Computed values

With r²SCAN+rVV10, we obtain for the Pd2Co3Fe (10-10) surface in P-3m1, no. 164 (4.5 Å film) a work function Φ of 4.74 eV.

With rVV10, we obtain for GaInSe3 in C2/m, no. 12 a volume per atom of 27.4 Å3/atom.

With MGGAC, we obtain for AgLaSrS2Te in Cmcm, no. 63 a calculated maximum gap around the Fermi energy of 1.640 eV and a calculated energy gap between occupied and unoccupied states of 1.640 eV.

With DFT-PBEsol, we obtain for a (010)-cut slab of In5Ge (about 8 Å thick, with Sn for the outermost In) (remark: doubtful) a work function Φ of 3.80 eV.

Calculations on a neutral S-on-W antisite (site 1 of 2) in TaW2MoS8 in P1 (24-atom cell) with r²SCAN+SOC yield a mean density of states in a window of roughly ±0.4 eV centred on EF of 0.157 states/eV per atom.

Calculations on the AlAg6 (001) surface in C2/m, no. 12 (6.3 Å film) with DFT-PBEsol yield a work function Φ of 4.26 eV.

Calculations on the Mo4W3Nb4 (110) surface in C2/m, no. 12 (13.3 Å film) with DFT (r2SCAN) yield a mean density of states in a window of roughly ±0.2 eV centred on EF of 0.666 states/eV per atom.

Calculations on a Sn dopant on a Mg site (SnMg) in Ga2Au2MgSr in P-3m1, no. 164 (1 in 9) with hybrid DFT (HSE06) (remark: doubtful) yield a substitution energy E_sub of 1.14 eV.